Computed values

[r²SCAN+D3(BJ)] Sn3Ge2S2Se8 (P-3m1, #164), Cl incorporated on the S sublattice, 1/6 substitution: N(E) within ~0.4 eV of EF = 0.303 states/eV per atom
[HSE06] CrTlBF6 (P1, #1): magnetic moment = 0.44 μB/atom
[PBEsol] AlRuCaBaO6 (F-43m, #216) (remark: not the ground state): ν (Hill average) = 0.258, polycrystalline longitudinal sound velocity = 7.309 km s⁻¹, transverse sound velocity vt of the polycrystalline aggregate = 4.172 km s⁻¹, elastic-constant Debye temperature TD = 612.2 K
[Hartree-Fock] 6H-perovskite Ru2CaBa3O9, Te incorporated on the Ru sublattice, 1/4 substitution (remark: not the ground state; doubtful): theoretical largest Eg near the Fermi energy = 9.827 eV
[MACE-MPA-0 (machine-learned potential)] intermetallic MnCo4Al5 (P4/mmm, #123): C44 = 135.5 GPa, ν (Hill average) = 0.237, polycrystalline longitudinal sound velocity = 7.001 km s⁻¹, transverse sound velocity vt of the polycrystalline aggregate = 4.111 km s⁻¹, elastic-constant Debye temperature TD = 594.6 K
[r²SCAN+rVV10] Ba3Cu2Si4 (C2/m), neutral Si interstitial, 27-atom cell: N(E) within ~0.4 eV of EF = 0.404 states/eV per atom
[BEEF-vdW] lanthanum cobalt antimonide La4CoSb2 (Cmmm, #65): E_f = -0.69 eV/atom
[HSE06] SnTe2 (P-3m1), (11-20) surface, 10.7 Å film: theoretical band gap = 0.00 eV